Relaxed structures from a DFT study of Zn(C2H5)2 adsorbed on Ru(0001) precovered with 4.9 C2H5 per nm²

They can include metastable forms and reference structures, such as a clean host or a free molecule. Learned potentials proposed many of the starting structures, and made any amorphous part.

A slab (C10H25Ru64), relaxed in rev-vdW-DF2 with the first 32 atoms held:
99
Lattice="10.8425 0 0 -5.4212 9.3898 0 0 0 27.5" pbc="T T F"
Ru 0 1.565 6
Ru 2.711 1.565 6
Ru 5.421 1.565 6
Ru 8.132 1.565 6
Ru -1.355 3.912 6
Ru 1.355 3.912 6
Ru 4.066 3.912 6
Ru 6.777 3.912 6
Ru -2.711 6.26 6
Ru 0 6.26 6
Ru 2.711 6.26 6
Ru 5.421 6.26 6
Ru -4.066 8.607 6
Ru -1.355 8.607 6
Ru 1.355 8.607 6
Ru 4.066 8.607 6
Ru 1.355 0.783 8.138
Ru 4.066 0.783 8.138
Ru 6.777 0.783 8.138
Ru 9.487 0.783 8.138
Ru 0 3.13 8.138
Ru 2.711 3.13 8.138
Ru 5.421 3.13 8.138
Ru 8.132 3.13 8.138
Ru -1.355 5.477 8.138
Ru 1.355 5.477 8.138
Ru 4.066 5.477 8.138
Ru 6.777 5.477 8.138
Ru -2.711 7.825 8.138
Ru 0 7.825 8.138
Ru 2.711 7.825 8.138
Ru 5.421 7.825 8.138
Ru 6.789 3.916 10.241
Ru 1.362 8.598 10.249
Ru 0.018 1.56 10.275
Ru 2.699 1.553 10.252
Ru 5.437 1.561 10.273
Ru 8.129 1.581 10.254
Ru -1.358 3.9 10.29
Ru 1.346 3.909 10.269
Ru 4.082 3.91 10.273
Ru -2.719 6.243 10.262
Ru 5.442 6.241 10.252
Ru 0.015 6.262 10.277
Ru 2.704 6.257 10.272
Ru -4.065 8.614 10.283
Ru -1.343 8.595 10.267
Ru 4.071 8.601 10.263
Ru 4.069 0.794 12.31
Ru 6.792 0.766 12.343
Ru 9.464 0.798 12.319
Ru 0.006 3.137 12.332
Ru 2.709 3.138 12.313
Ru -1.353 5.471 12.342
Ru 1.368 5.477 12.321
Ru 4.057 5.496 12.344
Ru -2.695 7.824 12.32
Ru 2.664 7.794 12.305
Ru 5.413 7.793 12.318
Ru 1.331 0.788 12.392
Ru 5.356 3.077 12.373
Ru 8.103 3.076 12.379
Ru 6.715 5.478 12.386
Ru -0.044 7.759 12.376
C 4.172 2.389 14.046
H 3.933 1.244 14.133
C 8.163 1.722 14.088
H 3.105 2.856 14.132
C 5.587 6.236 14.089
C -1.213 7.115 14.081
H 9.049 0.985 14.219
H -1.435 5.988 14.241
H 5.254 7.354 14.163
H -2.267 7.578 14.214
H 7.268 1.009 14.259
H 4.569 5.714 14.258
C 1.146 0.768 14.557
H 0.106 2.718 14.646
H 0.371 0.018 14.784
H 2.092 0.36 14.954
C 0.794 2.083 15.252
H -1.767 3.268 15.341
C 8.212 2.592 15.357
H 7.313 3.212 15.421
C 6.339 6.067 15.423
H 0.526 7.04 15.392
C -0.457 7.53 15.358
H -0.29 8.617 15.375
H 1.671 2.715 15.451
C 4.708 2.657 15.46
H 6.784 5.069 15.518
H -3.688 6.8 15.488
H 5.611 2.061 15.646
H 4.953 3.718 15.598
H 0.281 1.916 16.218
H 3.963 2.378 16.226
H 8.271 1.972 16.272
H 5.671 6.235 16.287
H -1.021 7.25 16.267
